First-principles data

compound; system; functional; remark; quadrupole coupling C_Q of ¹⁷O [MHz]
amorphous form of InGaZnO₄; "O atom (bonded to 1 In, 1 Ga and 2 Zn; 3.44 Å from the defect) at an O vacancy holding one H (charge -1; as H on metal; the missing O was bonded to 1 In, 1 Ga and 1 Zn; nearest metals Ga at 1.8 Å, Zn at 2.1 Å, In at 2.6 Å, Zn at 2.7 Å and Zn at 3.3 Å)"; HSE06 on r²SCAN geometries; "such values missed their lab check; a learned potential made the glass; it may ionize in a larger cell; metals trap two of the electrons, and in HSE06 such forms are almost never as stable as charge +1; includes a lasting rearrangement of the glass"; -1.14